{"formula": "Y5IrS4", "sg": "I4/mmm, no. 139", "xc": "r²SCAN", "computed Eg (with SOC) [eV]": 0.00}
{"formula": "CaIrIn4", "sg": "Pmma", "xc": "r²SCAN", "ε2^inter(0.5 eV)": 27, "ε2^inter(0.75 eV)": 15, "ε2^inter(1 eV)": 15, "ε2^inter(1.25 eV)": 20, "ε2^inter(1.5 eV)": 30, "ε2^inter(2 eV)": 34}
{"formula": "K2LiNp2S6", "sg": "C2/m", "xc": "r2SCAN+rVV10", "occupied S 3p band center relative to the valence band maximum [eV]": -2.09}
{"formula": "Ba2Au3In4Sb", "sg": "P-4m2, no. 115", "xc": "r²SCAN", "ρλ figure of merit along the worst transport axis [×10⁻¹⁶ Ω m²]": 97.9}